Computed values

Calculations on gaseous CrO2Br⁻ (triplet, anion of: bromodioxochromium) with ωB97X-D3(BJ) yield a center–ligand internuclear distance R(Cr–O) of 1.601 angstrom, a distance between Cr and Br of 2.420 angstrom, a Br–Cr–O angle of 117 degrees and a ∠O–Cr–O of 126 degrees.